Calculated properties

Compound & Space group & System & Method & Result & experimental value \\
\hline
CsCl-type LaSb & Pm-3m & - & rVV10 & theoretical band gap 0.0 eV & LaSb (NaCl type, Fm-3m): band gap = 0 eV (a metal, no gap) \\
GeSe$_{2}$ & No. 43 & -1.2% biaxial strain in the (100) plane & GGA-PBEsol & ΔE vs. the undeformed cell 1.319 meV/atom; average in-plane stress (σ$_{xx}$ + σ$_{yy}$)/2 (tensile > 0) -0.469 GPa & - \\